DFT results

InGaZnO4 in a low-density amorphous state at 5.24 g/cm³, O atom (of a hydroxyl; neighbours Zn at 2.03 Å (which has 4 O), Zn at 2.05 Å (4 O), In at 2.15 Å (5 O); H at 0.969 Å; 0.97 Å from the defect) at an O vacancy holding two H (charge +2; as one H on metal and a hydroxyl; the missing O was bonded to 2 Ga and 1 Zn; nearest metals Ga at 1.8 Å, Zn at 2.0 Å, Ga at 2.7 Å, Zn at 3.1 Å and Zn at 3.6 Å) by r2SCAN ΔSCF (remark: a learned potential made the glass; without the cell's charged background, about 0.2 eV higher per unit of positive charge) -> ΔEB(O 1s) with respect to the pristine-film O average 1.98 eV